Simulation summary

r²SCAN predicts that Ca on Hf's site next to a vacancy of O in monoclinic HfO2 (P21/c) has an Eb for Ca_Hf′′ + V_O^{••} → (Ca_Hf–V_O)^{×} (positive if bound) of 1.65 eV, an Eb for Ca_Hf′′ + V_O^{•} → (Ca_Hf–V_O)′ (positive if bound) of 1.01 eV and an Eb for Ca_Hf′′ + V_O^{×} → (Ca_Hf–V_O)′′ (positive if bound) of 0.12 eV.